* rhombohedral FeCr3O6 in R3, no. 146, ε_biax = -3% in the (0001) plane, all other strains zero: DFT (PBEsol) computed band gap 0.30 eV
* orthorhombic Ti2HfSiO8 in Pmmm, no. 47: DFT (PBE) (remark: doubtful: it includes the strain energy of another functional's geometry) ΔHf -2.92 eV atom⁻¹
* hexagonal WSi2 in P6_222, no. 180, +1.5% (10-10) biaxial strain: DFT (r2SCAN) elastic strain energy 9.832 meV/atom, average in-plane stress (tensile positive) 7.722 GPa
* FePtNi2 in Pmm2: EAM (force field) volume per atom 11.7 Å³ per atom